First-principles data

1. Ti5Si3C (10-11) in P63/mcm: DFT (PBEsol) surface energy 2.49 J/m^2
2. monoclinic CoGe (0 1 0), spin-restricted: r2SCAN meta-GGA surface energy 1.78 J/m^2
3. SrNi2(AsO4)2 in I41cd, (101) surface: r2SCAN+U surface energy 0.94 J/m^2
4. Zn2Sn2SbAs3 (0 0 1) in C2: r2SCAN+rVV10 surface energy 0.72 J/m^2
5. Li2HgSnTe4 (2 1 1) in I-42m: r2SCAN+rVV10 surface energy 0.41 J/m^2
6. Zr4ZnGa3 (1 1 1) in Pmm2: r2SCAN meta-GGA surface energy 1.66 J/m^2
7. Sc3SnN2 (20-21) in P63/mmc: r2SCAN+rVV10 surface energy 1.66 J/m^2
8. Be15NiO16 (1 -2 1) in P1: r2SCAN meta-GGA surface energy 1.38 J/m^2
9. Hf3O (01-12) in R-3c: r2SCAN meta-GGA surface energy 2.22 J/m^2
10. SrSn3O4 (10-10) in P-62c: r2SCAN meta-GGA surface energy 0.41 J/m^2
11. La3Ag3Bi4 in I-43d, (211) surface: r2SCAN meta-GGA surface energy 0.82 J/m^2
12. Mg15RuSi16O48 (1 1 0) in Cm: r2SCAN meta-GGA (remark: may be polar) surface energy 1.31 J/m^2
13. Cs3GeSe3 (1 1 -1) in C2/c: r2SCAN+rVV10 surface energy 0.30 J/m^2
14. La3Pd4 (01-12) in R-3: DFT (PBEsol) surface energy 1.07 J/m^2
15. Li2CuSn (2 1 0) in Fm-3m: r2SCAN meta-GGA surface energy 0.57 J/m^2
16. Bi14MoO24 (1 -1 1) in P1: r2SCAN meta-GGA surface energy 0.25 J/m^2
17. Pd6Al (21-37) in R-3m: r2SCAN+rVV10 (remark: perhaps lowered by a distortion) surface energy 1.85 J/m^2
18. WPd7 in I4/mmm, (116) surface: DFT (PBEsol) surface energy 1.93 J/m^2
19. La2Sc2O5 (0 3 1) in Imma: r2SCAN meta-GGA surface energy 1.25 J/m^2
20. Ag26MgF27 in Fm-3m, (110) surface: r2SCAN meta-GGA surface energy 0.50 J/m^2
21. Sb3Se4 (2 0 1) in C2/m: r2SCAN+D4 surface energy 0.08 J/m^2
22. Ce3Bi2S (1 0 3) in Immm: r2SCAN meta-GGA surface energy 0.52 J/m^2
23. Pd4Se (1 1 2) in P-421c: r2SCAN meta-GGA surface energy 1.12 J/m^2
24. Ta3Ni2 (1 0 5) in I4/mmm, spin-restricted: r2SCAN meta-GGA surface energy 2.65 J/m^2